| Compound | Space group | Case | Method | Result |
|---|---|---|---|---|
| hcp silver | P6₃/mmc | at 1.5 GPa | PBEsol | resistivity times mean free path, ρλ (in the basal plane) 7.875 10⁻¹⁶ Ω m²; resistivity times mean free path, ρλ (along c) 8.696 10⁻¹⁶ Ω m² |
| α-NbPd₃ | - | - | PBEsol | resistivity times mean free path, ρλ (in the basal plane) 11.48 10⁻¹⁶ Ω m²; resistivity times mean free path, ρλ (along c) 17.96 10⁻¹⁶ Ω m² |
| NbGa3 | I4/mmm | -1.5% biaxial strain in the (001) plane | PBEsol | resistivity times mean free path, ρλ (in the basal plane) 51.67 10⁻¹⁶ Ω m²; resistivity times mean free path, ρλ (along c) 32.87 10⁻¹⁶ Ω m²; energy relative to the unstrained cell 7.797 meV/atom; mean in-plane stress, positive in tension -5.605 GPa |
| RuVN₂ | P-6m2 | - | PBEsol | resistivity times mean free path, ρλ (in the basal plane) 7.557 10⁻¹⁶ Ω m²; resistivity times mean free path, ρλ (along c) 6.496 10⁻¹⁶ Ω m² |
| NbP2 | P6/mmm | - | r2SCAN | resistivity times mean free path, ρλ (in the basal plane) 6.460 10⁻¹⁶ Ω m²; resistivity times mean free path, ρλ (along c) 5.049 10⁻¹⁶ Ω m² |
| rock-salt TiN | Fm-3m | +3.6% uniaxial strain along [001] | PBE | resistivity times mean free path, ρλ (in the basal plane) 5.997 10⁻¹⁶ Ω m²; resistivity times mean free path, ρλ (along c) 6.325 10⁻¹⁶ Ω m²; energy relative to the unstrained cell 18.56 meV/atom; uniaxial stress, positive in tension 15.76 GPa |
| rhodium aluminide (RhAl) | P3m1 | - | r2SCAN | resistivity times mean free path, ρλ (in the basal plane) 5.817 10⁻¹⁶ Ω m²; resistivity times mean free path, ρλ (along c) 20.83 10⁻¹⁶ Ω m² |
| WC-type molybdenum monocarbide | - | at 10 GPa | PBEsol | resistivity times mean free path, ρλ (in the basal plane) 14.85 10⁻¹⁶ Ω m²; resistivity times mean free path, ρλ (along c) 18.02 10⁻¹⁶ Ω m² |
| gold (Au) | - | -2% biaxial strain in the (001) plane | PW91 | resistivity times mean free path, ρλ (in the basal plane) 8.676 10⁻¹⁶ Ω m²; resistivity times mean free path, ρλ (along c) 8.474 10⁻¹⁶ Ω m²; mean in-plane stress, positive in tension -1.833 GPa |
| white tin (tin) | - | - | PBE | resistivity times mean free path, ρλ (in the basal plane) 8.224 10⁻¹⁶ Ω m²; resistivity times mean free path, ρλ (along c) 9.709 10⁻¹⁶ Ω m² |
| WTa3 | P4/mmm | - | PBEsol | resistivity times mean free path, ρλ (in the basal plane) 4.854 10⁻¹⁶ Ω m²; resistivity times mean free path, ρλ (along c) 5.790 10⁻¹⁶ Ω m² |
| fcc lanthanum | Fm-3m | -1% biaxial strain in the (001) plane | r2SCAN | resistivity times mean free path, ρλ (in the basal plane) 7.879 10⁻¹⁶ Ω m²; resistivity times mean free path, ρλ (along c) 7.620 10⁻¹⁶ Ω m²; energy relative to the unstrained cell 0.628 meV/atom; mean in-plane stress, positive in tension -0.322 GPa |
| hcp Mg | P63/mmc | +3% biaxial strain in the (0001) plane | PBEsol | resistivity times mean free path, ρλ (in the basal plane) 9.906 10⁻¹⁶ Ω m²; resistivity times mean free path, ρλ (along c) 9.872 10⁻¹⁶ Ω m²; mean in-plane stress, positive in tension 1.943 GPa |
| VNbC | I-4m2 | - | PBEsol | resistivity times mean free path, ρλ (in the basal plane) 9.230 10⁻¹⁶ Ω m²; resistivity times mean free path, ρλ (along c) 16.09 10⁻¹⁶ Ω m²; Poisson's ratio (Hill average) 0.343; longitudinal speed of sound in a polycrystal 6.621 km/s; transverse speed of sound in a polycrystal 3.236 km/s; elastic Debye temperature 464.6 K |
| dibarium nitride (Ba₂N) | R-3m | at 2 GPa | r2SCAN | resistivity times mean free path, ρλ (in the basal plane) 24.35 10⁻¹⁶ Ω m²; resistivity times mean free path, ρλ (along c) 100.7 10⁻¹⁶ Ω m² |
| Hf₂TiC₂N | P-3m1 | - | r2SCAN | resistivity times mean free path, ρλ (in the basal plane) 12.62 10⁻¹⁶ Ω m²; resistivity times mean free path, ρλ (along c) 29.36 10⁻¹⁶ Ω m²; Poisson's ratio (Hill average) 0.190; longitudinal speed of sound in a polycrystal 7.000 km/s; transverse speed of sound in a polycrystal 4.332 km/s; elastic Debye temperature 630.5 K |
| CsCl-type ScAg | - | +2% uniaxial strain along [001] | r2SCAN | resistivity times mean free path, ρλ (in the basal plane) 10.35 10⁻¹⁶ Ω m²; resistivity times mean free path, ρλ (along c) 9.603 10⁻¹⁶ Ω m²; energy relative to the unstrained cell 1.420 meV/atom; uniaxial stress, positive in tension 1.173 GPa |
| fluorite-type cobalt disilicide | - | -2% uniaxial strain along [001] | RPBE | resistivity times mean free path, ρλ (in the basal plane) 9.189 10⁻¹⁶ Ω m²; resistivity times mean free path, ρλ (along c) 9.818 10⁻¹⁶ Ω m²; energy relative to the unstrained cell 2.113 meV/atom; uniaxial stress, positive in tension -2.643 GPa |
| RbN₂ | I4/mmm | on the lattice of RbO2 | r2SCAN | resistivity times mean free path, ρλ (in the basal plane) 20.21 10⁻¹⁶ Ω m²; resistivity times mean free path, ρλ (along c) 10.46 10⁻¹⁶ Ω m² |
| ruthenium aluminide (RuAl) | P-6m2 | on the lattice of RuCu | r2SCAN | resistivity times mean free path, ρλ (in the basal plane) 7.471 10⁻¹⁶ Ω m²; resistivity times mean free path, ρλ (along c) 4.013 10⁻¹⁶ Ω m² |
| gamma-titanium aluminide | P4/mmm | +1.5% biaxial strain in the (001) plane | r2SCAN | resistivity times mean free path, ρλ (in the basal plane) 8.479 10⁻¹⁶ Ω m²; resistivity times mean free path, ρλ (along c) 10.66 10⁻¹⁶ Ω m²; mean in-plane stress, positive in tension 2.680 GPa |
| HfZr₂C₂N | P3m1 | - | r2SCAN | resistivity times mean free path, ρλ (in the basal plane) 13.64 10⁻¹⁶ Ω m²; resistivity times mean free path, ρλ (along c) 27.50 10⁻¹⁶ Ω m²; Poisson's ratio (Hill average) 0.195; longitudinal speed of sound in a polycrystal 7.503 km/s; transverse speed of sound in a polycrystal 4.618 km/s; elastic Debye temperature 652.1 K |
| AlB2-type NbB2 | P6/mmm | +1% uniaxial strain along [0001], other dimensions held | r2SCAN | resistivity times mean free path, ρλ (in the basal plane) 6.025 10⁻¹⁶ Ω m²; resistivity times mean free path, ρλ (along c) 5.942 10⁻¹⁶ Ω m²; energy relative to the unstrained cell 1.197 meV/atom; uniaxial stress, positive in tension 4.257 GPa |
| alpha-Ti | P63/mmc | - | optB88-vdW | resistivity times mean free path, ρλ (in the basal plane) 12.52 10⁻¹⁶ Ω m²; resistivity times mean free path, ρλ (along c) 9.991 10⁻¹⁶ Ω m² |
| CsCl-type AgCd | - | -1.2% uniaxial strain along [111] | PBEsol | resistivity times mean free path, ρλ (in the basal plane) 8.994 10⁻¹⁶ Ω m²; resistivity times mean free path, ρλ (along c) 8.789 10⁻¹⁶ Ω m²; energy relative to the unstrained cell 0.952 meV/atom; uniaxial stress, positive in tension -1.628 GPa |
| V | Im-3m | +1.5% uniaxial strain along [001] | PBE | resistivity times mean free path, ρλ (in the basal plane) 3.493 10⁻¹⁶ Ω m²; resistivity times mean free path, ρλ (along c) 3.547 10⁻¹⁶ Ω m²; energy relative to the unstrained cell 1.149 meV/atom; uniaxial stress, positive in tension 2.146 GPa |
| hcp yttrium | P6₃/mmc | - | BLYP | resistivity times mean free path, ρλ (in the basal plane) 13.50 10⁻¹⁶ Ω m²; resistivity times mean free path, ρλ (along c) 5.969 10⁻¹⁶ Ω m² |
| rock-salt LaSe | Fm-3m | +1% biaxial strain in the (001) plane | PBEsol | resistivity times mean free path, ρλ (in the basal plane) 12.16 10⁻¹⁶ Ω m²; resistivity times mean free path, ρλ (along c) 11.51 10⁻¹⁶ Ω m²; energy relative to the unstrained cell 3.444 meV/atom; mean in-plane stress, positive in tension 1.955 GPa |
| α-yttrium dicarbide | - | - | r2SCAN | resistivity times mean free path, ρλ (in the basal plane) 12.15 10⁻¹⁶ Ω m²; resistivity times mean free path, ρλ (along c) 7.876 10⁻¹⁶ Ω m² |
| TiMoN | P3m1 | on the lattice of TiMoC | PBEsol | resistivity times mean free path, ρλ (in the basal plane) 10.89 10⁻¹⁶ Ω m²; resistivity times mean free path, ρλ (along c) 10.17 10⁻¹⁶ Ω m² |
| W₂Nb | P-3m1 | - | PBEsol | resistivity times mean free path, ρλ (in the basal plane) 7.814 10⁻¹⁶ Ω m²; resistivity times mean free path, ρλ (along c) 7.979 10⁻¹⁶ Ω m² |
| AlB2-type yttrium diboride | - | - | PBEsol | resistivity times mean free path, ρλ (in the basal plane) 10.19 10⁻¹⁶ Ω m²; resistivity times mean free path, ρλ (along c) 14.18 10⁻¹⁶ Ω m² |